DFT results

The reaction O-H* + SnI4 → O-SnI3* + HI (first ligand exchange) on hydroxylated ZnO (wurtzite) (0001), 5.6 bridging OH/nm^2 (1.08 nm² supercell) was studied in r2SCAN+rVV10 (remark: the polar slab has an unscreened field), where its product-state bond length of the newly formed Sn–O bond equals 1.90 Å.
Within r2SCAN+rVV10, the reaction O-H* + Sn(tBu)(NMe2)3 → O-Sn(tBu)(NMe2)2* + HNMe2 (first ligand exchange) on hydroxylated β-Ga2O3(010), with 5.8 terminal OH and 5.8 bridging OH per nm² (1.37 nm² cell) (remark: other bonds change too) is found to have a product-state bond length of the newly formed Sn–O bond of 1.97 Å.